Crystal, Space group, Case, Theory, Energy of substitution [eV]
Sr2ZnO3, C2/c, "Al substituting for Zn, 1 in 4", MACE-MPA-0 (machine-learned potential), -3.22